Calculated properties

* free-standing rock-salt (Fm-3m) GaN(100) slab with 8 cation layers, 2×2 surface unit cell, area 36 Å², H2O adsorbed on both sides, 2 on each: r2SCAN+rVV10 (remark: not checked against measurements; it may have no barrier to the lower form; only metastable) in-plane cation–anion polar displacement magnitude δ∥ at the film center 0.031 Å, out-of-plane polar displacement of cations relative to anions at the film centre (magnitude) 0.000 Å
* t-Hf0.5Zr0.5O2 (001) slab in vacuum (P42/nmc, 6 cation layers), Miller indices referred to a 3.6 × 3.6 × 5.2 Å cell, alternating Hf and Zr planes, under +1.5% biaxial strain, clean surfaces: r2SCAN+rVV10 (remark: not checked against measurements; it may have no barrier to the lower form; only metastable) in-plane cation–anion polar displacement magnitude δ∥ at the film center 0.056 Å, out-of-plane polar displacement of cations relative to anions at the film centre (magnitude) 0.000 Å